Calculations on Li on the Mg site in MgAl₂S₄ (R-3m, no. 166) with r2SCAN+rVV10 with HSE06 band edges yield an acceptor level (0/−) above E_v of 0.77 eV and an acceptor level (0/−) below E_c of 2.21 eV.
With HSE06, we obtain for Li on the Ca site in Ca₂Hf₇O₁₆ (R-3, no. 148) a double donor level (2+/+) above E_v of 0.90 eV, a double donor level (2+/+) below E_c of 5.07 eV, a transition level (+/−) above E_v of 1.21 eV and a transition level (+/−) below E_c of 4.76 eV.
With HSE06, we obtain for a S monovacancy in Tl₃BS₃ (P2₁/m, no. 11) (site 4f at 0.25 0.59 0.18) (remark: further charges may be stable) a transition level (2+/0) above E_v of 1.52 eV and a transition level (2+/0) below E_c of 0.24 eV.
Calculations on a F antisite on the As site in BaMgAsF (P4/nmm, no. 129) with HSE06 (remark: further charges may be stable) yield a double donor level (2+/+) above E_v of 1.00 eV, a double donor level (2+/+) below E_c of 1.20 eV, a donor level (+/0) above E_v of 1.42 eV and a donor level (+/0) below E_c of 0.78 eV.
With HSE06, we obtain for interstitial N in Sr₂(CN₂)Cl₂ (C2/m, no. 12) a donor level (+/0) above E_v of 3.01 eV, a donor level (+/0) below E_c of 2.45 eV, an acceptor level (0/−) above E_v of 3.09 eV, an acceptor level (0/−) below E_c of 2.38 eV, a double acceptor level (−/2−) above E_v of 4.13 eV and a double acceptor level (−/2−) below E_c of 1.34 eV.
Calculations on interstitial Hf in HfS₂ (R-3m, no. 166) with HSE06 yield a transition level (4+/3+) above E_v of 1.11 eV and a transition level (4+/3+) below E_c of 0.67 eV.
Calculations on a Zn monovacancy in Zn₄TeSe₃ (R3m, no. 160) (site 3a at 0 0 0) with HSE06 yield a double acceptor level (−/2−) above E_v of 0.97 eV and a double acceptor level (−/2−) below E_c of 0.55 eV.
Calculations on H at an interstitial site in LiSbF₆ (R-3, no. 148) with r2SCAN with HSE06 band edges yield a donor level (+/0) above E_v of 5.88 eV, a donor level (+/0) below E_c of 1.88 eV, an acceptor level (0/−) above E_v of 6.33 eV and an acceptor level (0/−) below E_c of 1.43 eV.